[rev-vdW-DF2//r2SCAN+rVV10] bare TiN(100), inhibitor layer of hexafluoroacetylacetone (enol) (bound by Hhfac → C5HO2F6* + ½ H2), 1.78 nm² cell (remark: r2SCAN+rVV10 missed its lab check on layers' densities and losses; its electronic state is in doubt; the full layer is bonded otherwise than a lone molecule): reaction energy per added molecule from 2.2 to 2.8 per nm² = -1.46 eV, reaction energy per added molecule from 2.8 to 3.4 per nm² = 0.62 eV
[ωB97M-V//r2SCAN+rVV10] methylated amorphous SiO₂ with 2.8 × 10¹⁴ Si-CH₃/cm² and 1.4 × 10¹⁴ OH/cm² (SiOCH model), inhibitor layer of chlorotrimethylsilane (bound by SiMe3Cl + H* → SiC3H9* + HCl), 1.45 nm² cell (remark: r2SCAN+rVV10 missed its lab check on layers' densities and losses; another form might fill its gaps; one patch of a glass that a learned potential made; the slab may have a lower form; this layer may not form): reaction energy per added molecule from 0 to 0.7 per nm² = -0.35 eV, reaction energy per added molecule from 0.7 to 1.4 per nm² = 0.81 eV
[optB88-vdW//r2SCAN+rVV10] clean tungsten (110) surface, inhibitor layer of octylphosphonic acid (bound by OctPO3H2 → PC8H18O3* + ½ H2), 1.48 nm² cell (remark: r2SCAN+rVV10 missed its lab check on layers' densities and losses): reaction energy per added molecule from 4 to 4.7 per nm² = -2.99 eV
[optB88-vdW on rev-vdW-DF2 geometries] (1̄11) face of bare monoclinic HfO₂, ordered monolayer of the phosphonic acid C11H25O4P (R-PO(OH)2 → RPO3H* + H*, R = 11-hydroxyundecyl, H* on a surface anion) (remark: not checked against measurements; a small difference, which magnifies errors; at one density or more, a proton has passed between the heads, so the equation gives their average form; at one density or more, protons moved, so the layer isn't quite the equation's product): energy change per molecule added on taking the packing density from 2.29 to 4.58 per nm² (negative if energy is released) = -3.3 eV
[ωB97M-V//r2SCAN+rVV10] amorphous Al2O3 with 7.2 OH per nm², inhibitor layer of (dimethylamino)dimethyl(octyl)silane (bound by SiMe2(nOct)(NMe2) + H* → SiC10H23* + C2H7N), 1.11 nm² cell (remark: r2SCAN+rVV10 missed its lab check on layers' densities and losses; one patch of a glass that a learned potential made; the slab has a lower form): reaction energy per added molecule from 0 to 0.9 per nm² = -1.73 eV, reaction energy per added molecule from 0.9 to 1.8 per nm² = -1.37 eV, reaction energy per added molecule from 1.8 to 2.7 per nm² = -1.38 eV, reaction energy per added molecule from 2.7 to 3.6 per nm² = -0.87 eV
[r2SCAN+rVV10 on rev-vdW-DF2 geometries] bare Mo(110), ordered monolayer of the alkyne C12H5F17 (R-C≡CH → RCC* + ½ H2, R = 1H,1H,2H,2H-perfluorodecyl) (remark: not checked against measurements; a small difference, which magnifies errors): energy change per molecule added on taking the packing density from 2.38 to 2.86 per nm² (negative if energy is released) = -4.2 eV, energy change per molecule added on taking the packing density from 2.86 to 3.58 per nm² (negative if energy is released) = -4.9 eV
[optB88-vdW on rev-vdW-DF2 geometries] bare Cu(111) substrate, ordered monolayer of C6H6O (R-OH → RO* + ½ H2, R = phenyl) (remark: not checked against measurements; a small difference, which magnifies errors): energy change per molecule added on taking the packing density from 3.64 to 4.55 per nm² (negative if energy is released) = -1.1 eV, energy change per molecule added on taking the packing density from 4.55 to 5.21 per nm² (negative if energy is released) = 0.6 eV
[optB88-vdW//r2SCAN+rVV10] bare Ru(0001), inhibitor layer of pyridine (bound by pyridine → pyridine*), 1.57 nm² cell (remark: r2SCAN+rVV10 missed its lab check on layers' densities and losses): reaction energy per added molecule from 0 to 0.6 per nm² = -2.21 eV, reaction energy per added molecule from 0.6 to 1.3 per nm² = -2.08 eV, reaction energy per added molecule from 1.3 to 1.9 per nm² = -1.83 eV, reaction energy per added molecule from 1.9 to 2.5 per nm² = -1.74 eV, reaction energy per added molecule from 2.5 to 3.2 per nm² = 0.00 eV
[HSE06-D3(BJ)//r2SCAN+rVV10] amorphous Si₃N₄ with 4.3×10¹⁴ cm⁻² NH₂ and 4.3×10¹⁴ cm⁻² NH, inhibitor layer of butylamine (bound by BuNH2 → C4H11N*), 1.16 nm² cell (remark: r2SCAN+rVV10 missed its lab check on layers' densities and losses; another form might fill its gaps; one patch of a glass that a learned potential made; sensitive to the site; the slab has a lower form): reaction energy per added molecule from 0.9 to 1.7 per nm² = -0.67 eV, reaction energy per added molecule from 1.7 to 2.6 per nm² = 0.42 eV
[optB88-vdW//r2SCAN+rVV10] a-TiO₂ (4.1 OH/nm²), inhibitor layer of butanethiol (bound by BuSH + OH* → C4H9S* + H2O), 1.46 nm² cell (remark: r2SCAN+rVV10 missed its lab check on layers' densities and losses; one patch of a glass that a learned potential made): reaction energy per added molecule from 0 to 0.7 per nm² = -0.30 eV, reaction energy per added molecule from 0.7 to 1.4 per nm² = -0.04 eV, reaction energy per added molecule from 1.4 to 2 per nm² = -0.12 eV
[r2SCAN+rVV10 on rev-vdW-DF2 geometries] bare (111)-oriented Cu₂O surface, ordered monolayer of the alcohol C10H5F17O (R-OH → RO* + H*, R = 1H,1H,2H,2H-perfluorodecyl, H* on a surface anion) (remark: not checked against measurements; a non-stoichiometric surface may be more stable; a small difference, which magnifies errors; at one density or more, protons moved, so the layer isn't quite the equation's product; at one density or more, includes a rearrangement of the surface): energy change per molecule added on taking the packing density from 2.15 to 3.23 per nm² (negative if energy is released) = -2.5 eV